Computed values

Ca5Sb2O2 in Pbam by r2SCAN -> magnetization M 0.00 μB per atom
AcOI in P4/nmm by r2SCAN+rVV10 -> E_form -3.11 eV atom⁻¹
Ba3WO5Cl2 in Amm2 by r2SCAN+rVV10 -> min. optical phonon freq. (Γ point) 70 cm-1, highest zone-centre phonon wavenumber with the longitudinal-optical (LO) correction 978 cm-1, mean polar phonon frequency 104 cm-1
TlSbSe2 in P1 by r2SCAN+rVV10 -> magnetization M 0.00 μB per atom
Ti4Mo3Zn in P4/mmm by r2SCAN -> calculated density 7.20 g/cm3, cohesive energy of the solid 4.74 eV atom⁻¹, DOS at the Fermi level 1.326 per eV per atom
orthorhombic SnSe in Pnma by r2SCAN+rVV10 -> electron density-of-states effective mass 0.43 mₑ, effective electron mass m_n* in the direction of lowest mass 0.17 mₑ, m*_e along the heaviest axis 0.50 mₑ, energy separation to the next conduction band at the CBM 0.83 eV, DOS effective mass m_d* for holes 1.05 mₑ, hole effective mass in the lightest direction 0.24 mₑ [experimental value: hole mass 0.15 m_e (orthorhombic, density-of-states)]
CsLaSe6 in P4/nbm by r2SCAN -> mean atomic volume 31.2 Å³ per atom
K2Pd(CN)4 in I41/amd by PBE0 -> calculated smallest direct band-gap energy E_g,dir 6.58 eV, calculated density 2.23 g/cm3
Sb2Se3 in R3m by rev-vdW-DF2 -> magnetization M 0.00 μB per atom
SrH in P4/nmm by r2SCAN -> resistivity ρ at 300 K 12.6 micro-ohm cm
Li6Co7Al16 in Fm-3m, wavelength: 633, thickness: 10 by PBEsol, for the best-conducting or the mean polarisation (remark: above a zero of ε1 at 1.85 eV that is too damped to count) -> lowest plasmon energy ħω_p (highest-conductivity or averaged polarization) 16.92 eV
LaIO4 in Cc by r2SCAN+D4 -> calculated density 5.95 g/cm3